Ba(PF<sub>6</sub>)<sub>2</sub> (barium hexafluorophosphate) [P-4m2, tetragonal] by r²SCAN+rVV10 and r²SCAN -> frequency of the most intense Raman mode 713 cm-1, percentage contribution of the strongest mode to the total integrated Raman intensity 54, Raman scattering efficiency of the most intense mode 23 ×10⁻⁹ per cm per sr, summed Raman efficiency ΣS_i (all peaks) 43 ×10⁻⁹ per cm per sr, Tr(ε<sub>∞</sub>)/3 1.83
AgSeTeY [Cmm2, orthorhombic], at 300 K by r²SCAN+rVV10 -> frequency at which the normalised accumulated lattice thermal conductivity for 100 nm crystallites reaches 50% 39 cm-1, frequency at which the normalised accumulated lattice thermal conductivity for 100 nm crystallites reaches 90% 161 cm-1
Ag<sub>3</sub>S<sub>3</sub>SeV [R3m, rhombohedral] by r²SCAN+rVV10 and r²SCAN -> largest longitudinal piezoelectric stress constant 0.08 C/m², maximum longitudinal piezoelectric strain coefficient 8.4 pC/N, largest shear piezoelectric modulus d 14.3 pC/N, magnitude of the hydrostatic piezoelectric coefficient d<sub>h</sub> 1.0 pC/N, highest longitudinal piezoelectric coefficient g 157 mV m/N, maximum piezoelectric coupling k² for the thickness mode 0.4 %
BaPbF<sub>6</sub> (barium hexafluoroplumbate) [R-3, rhombohedral] by r²SCAN -> position of the strongest infrared absorption band 457 cm-1, I<sub>IR</sub> of the strongest band 547 km/mol, total infrared intensity 1580 km/mol, wavenumber of the highest-lying longitudinal polar phonon 525 cm-1
Ca<sub>2</sub>NiO<sub>6</sub>Pt [P2<sub>1</sub>/c, monoclinic], at 600 K by r²SCAN+U (remark: metallic, and in good metals electrons carry most of the heat; the lattice part leaves out scattering by electrons, so may be too high) -> intragranular κ<sub>lat</sub> along the a axis (grain size 100 nm) 1.7 W/(m·K), κ<sub>L</sub> along b in a single 100 nm grain 1.9 W/(m·K), κ<sub>L</sub> along c in a single 100 nm grain 1.9 W/(m·K)
Al<sub>4</sub>Sr [I4/mmm, tetragonal] by r²SCAN -> highest lattice vibrational frequency 377 cm-1, phonon band center 206 cm-1, θ<sub>D</sub> (from mean phonon frequency) 395 K, largest gap in the vibrational density of states (VDOS) 45 cm-1, vibrational energy at 0 K 38.3 meV atom⁻¹, mass-specific isochoric heat capacity at 298 K 0.580 J g⁻¹ K⁻¹
Bi<sub>2</sub>In<sub>4</sub>S<sub>9</sub> [P2<sub>1</sub>/m, monoclinic], electron transport by HSE06 with spin–orbit coupling -> Seebeck coefficient at 300 K and a carrier concentration of 1e+18 cm⁻³ -543 μV K⁻¹, Seebeck coefficient at 300 K and a carrier concentration of 1e+19 cm⁻³ -346 μV K⁻¹, Seebeck coefficient at 300 K and a carrier concentration of 1e+20 cm⁻³ -159 μV K⁻¹, Seebeck coefficient at 300 K and a carrier concentration of 1e+21 cm⁻³ -6 μV K⁻¹
BaGd<sub>2</sub>O<sub>5</sub>Pd [P4/mbm, tetragonal], at 300 K by r²SCAN -> lattice thermal conductivity (k<sub>L</sub>) 3.1 W/(m·K), κ<sub>L</sub> (isotopically pure) 3.1 W/(m·K), lattice thermal conductivity κ<sub>L</sub> for 100 nm grains 2.5 W/(m·K), phonon thermal diffusivity 1.3 mm²/s, isochoric heat capacity per unit volume 2.45 MJ/(m³ K), heat-capacity-weighted anharmonic linewidth-to-frequency ratio in percent 3.0
ordered In<sub>0.5</sub>Al<sub>0.5</sub>Sb [P-4m2, tetragonal] by r²SCAN (remark: signs depend on the cell's orientation) -> NLO coefficient d31 -135 pm/V
Gd<sub>4</sub>O<sub>12</sub>Zr<sub>3</sub> [P-1, triclinic] by r²SCAN -> √⟨u_a²⟩ of Gd at 298 K 0.064 Å, rms vibrational amplitude of Gd in the b direction at 298 K 0.065 Å, root-mean-square displacement of gadolinium along the c axis at 298 K 0.065 Å, √⟨u_a²⟩ of Zr at 298 K 0.060 Å, rms vibrational amplitude of Zr in the b direction at 298 K 0.063 Å, root-mean-square displacement of zirconium along the c axis at 298 K 0.065 Å
MgMnSe<sub>2</sub> [P-4m2, tetragonal] by r²SCAN+rVV10 and HSE06 -> high-frequency dielectric constant ε<sub>∞</sub> 4.79, ionic dielectric constant 2.37, index of refraction (n) 2.19, linear birefringence 0.023, sub-gap reflectivity R 0.139, α<sub>e</sub> 13.5 Å³ per formula unit
AgCuF<sub>4</sub> [P2<sub>1</sub>/c, monoclinic] by r²SCAN -> F<sub>vib</sub> including zero-point energy at 50 K 44 meV atom⁻¹, F<sub>vib</sub> including zero-point energy at 100 K 41 meV atom⁻¹, F<sub>vib</sub> including zero-point energy at 200 K 26 meV atom⁻¹, F<sub>vib</sub> including zero-point energy at 298 K 1 meV atom⁻¹, F<sub>vib</sub> including zero-point energy at 600 K -114 meV atom⁻¹, F<sub>vib</sub> including zero-point energy at 1000 K -326 meV atom⁻¹
BaLaMnNbO<sub>6</sub> [P1, triclinic] by r²SCAN+U and HSE06 -> wavenumber of the highest-lying longitudinal polar phonon 740 cm-1
BiS<sub>3</sub>Sc [P2<sub>1</sub>/m, monoclinic] by r²SCAN with spin–orbit coupling (remark: The undoped crystal's own electrons and holes change the coefficient by 10 μV/K or more up to 10¹⁸ per cm³ at 900 K, and the second set's often at heavier doping and lower temperature too. Those values hang on the gap, and on giving electrons and holes the same relaxation time. r2SCAN usually makes a gap too narrow. HSE06 gives these bands a gap of 1.39 eV) -> intrinsic σ/τ at 600 K 0.00029 ×10¹⁸ per Ω m s, intrinsic σ/τ at 900 K 0.014 ×10¹⁸ per Ω m s
CRe<sub>2</sub>Si<sub>2</sub>Th<sub>2</sub> [C2/m, monoclinic], hole transport by r²SCAN with spin–orbit coupling (remark: The undoped crystal's own electrons and holes change the coefficient by 10 μV/K or more up to 10²¹ per cm³ at 300 K, up to 10²¹ at 600 K and up to 10²¹ at 900 K, and the second set's often at heavier doping and lower temperature too. Those values, of which some even have their sign reversed, hang on the overlap, and on giving electrons and holes the same relaxation time. r2SCAN can close a real gap. HSE06 gives these bands no gap) -> Seebeck coefficient at 300 K and a carrier concentration of 1e+18 cm⁻³ -9 μV K⁻¹, Seebeck coefficient at 300 K and a carrier concentration of 1e+19 cm⁻³ -8 μV K⁻¹, Seebeck coefficient at 300 K and a carrier concentration of 1e+20 cm⁻³ -5 μV K⁻¹, Seebeck coefficient at 300 K and a carrier concentration of 1e+21 cm⁻³ 18 μV K⁻¹
CuGd<sub>2</sub>KS<sub>4</sub> [Cmcm, orthorhombic] by r²SCAN and PBEsol -> static dielectric constant 15.1